DFT (r2SCAN) gives InN (Pm-3n) a shear modulus of 37 GPa and a Young's modulus of 99 GPa.
r2SCAN+rVV10 gives Sc₂TcCu (Fm3̄m) a volume of 17 Å³ per atom.
DFT (r2SCAN) gives SrAl₂GeO₆ (C2/m) a volume of 12 Å³ per atom.
Boltzmann equation in r2SCAN+U predicts that MgTi(BO3)2 (R-3) (temperature: 300) has a mean lattice thermal conductivity at 300 K by the Boltzmann equation in r2SCAN+U of 13.65 W/(m K), a lattice thermal conductivity in its worst direction at 300 K by the Boltzmann equation in r2SCAN+U of 10.22 W/(m K), a ratio of the best direction's lattice thermal conductivity to the worst's at 300 K by the Boltzmann equation in r2SCAN+U of 1.50, a mean width of the phonons, as a share of their frequency, at 300 K by the Boltzmann equation in r2SCAN+U of 0.95 % and a share of the lattice thermal conductivity that is tunnelling between modes at 300 K by the Boltzmann equation in r2SCAN+U of 2.47 %.
r2SCAN+rVV10 gives the (113) surface plane of TlBiSe₂ (P4/mmm) (remark: perhaps lowered by a distortion) a surface energy of 0.2 J/m².
DFT (r2SCAN) predicts that Sc₂Zr₃Sn₃B (P6₃/mcm) has a volume of 21 Å³ per atom.
HSE06 with spin-orbit coupling predicts that Ag2BiHg2Al4SbTe6 (Pmm2) has an excess of the least direct gap over the band gap with spin-orbit coupling in HSE06 of 0.00 eV.
DFT-PBEsol predicts that half-Heusler ScPtSb has a shear modulus of 59 GPa and a Young's modulus of 153 GPa.